First-principles data

trigonal ordered Ta0.5Nb0.5W1.75Mo0.25 (P3m1), titanium dopant on a niobium site (Ti_Nb) (14-fold site), 1 in every 6 substituted by DFT (r2SCAN) -> a-axis length 4.530 Å, lattice constant c 11.07 Å, average bond length at the dopant site (14 nearest neighbors) 2.951 Å, change in average atomic volume -0.385 %
VCr2AlB4 (Pmmm) by DFT (r2SCAN) -> a-axis length 2.935 Å, b 2.944 Å, lattice constant c 8.064 Å
orthorhombic GeSi2 (Amm2), bismuth dopant on a germanium site (Bi_Ge) (next to 1 Ge and 3 Si), 1 in every 12 substituted by DFT (r2SCAN) -> a-axis length 12.95 Å, b 3.939 Å, lattice constant c 10.88 Å, average bond length at the dopant site (4 nearest neighbors) 2.666 Å, change in average atomic volume 2.411 %
tetragonal CrIrPt2 (P4/mmm), gallium dopant on a platinum site (Ga_Pt), 1 in every 16 substituted by DFT (r2SCAN) -> a-axis length 3.847 Å, lattice constant c 3.893 Å, average bond length at the dopant site (12 nearest neighbors) 2.717 Å, change in average atomic volume -0.088 %
trigonal Co2Ni2Cu (P-3m1) by DFT (PBEsol) -> a-axis length 2.464 Å, lattice constant c 10.03 Å, ρ 9.410 g/cc, mean nearest-neighbour distance 2.432 Å, min. internuclear distance 2.405 Å
tetragonal Fe2NiB2 (P4/mbm), platinum dopant on a nickel site (Pt_Ni), 1 in every 8 substituted by DFT (PBEsol) -> a-axis length 5.349 Å, lattice constant c 2.941 Å, average bond length at the dopant site (4 nearest neighbors) 2.202 Å, change in average atomic volume 2.073 %
ferroelectric lithium tantalate (R3c) by DFT (r2SCAN) -> a-axis length 5.141 Å, lattice constant c 13.80 Å; vs experiment: a = 5.154, c = 13.781 Å (298 K, melt Ta/Li ratio 0.95)
tetragonal platinum(II) sulfide (P42/m), tin dopant on a sulfur site (Sn_S), 1 in every 16 substituted by hybrid DFT (HSE06) -> a-axis length 6.461 Å, lattice constant c 6.691 Å, average bond length at the dopant site (4 nearest neighbors) 2.580 Å, change in average atomic volume 2.316 %